First-principles data

Calculations on an As dangling bond (backed by three Ga) near the interface of HfO2 on GaAs(110) (1.2 Å into the GaAs from interface 2, the lower (110) face of GaAs against HfO2, total charge 0, reaction: As• + H2O → As-OH + H) with HISS (remark: one path at one site in one model; the released atom ends up bonded, not free; an end point may not be fully relaxed; more than one step, with one saddle converged; not checked against measurements) yield an apparent reaction barrier measured from the isolated neutral dangling bond and gaseous H2O of 1.78 eV.
Calculations on Si DB with Si_2O backbonding near the HfSiO4/Si(001) interface (0.7 Å into the Si from interface 1, the upper (001) face of Si against HfSiO4, total charge 0, reaction: Si• + H2O → Si-OH + H) with r2SCAN+rVV10 (remark: one path at one site in one model; the released atom ends up bonded, not free; more than one step, with one saddle converged; not checked against measurements) yield an apparent reaction barrier measured from the isolated neutral dangling bond and gaseous H2O of 0.01 eV.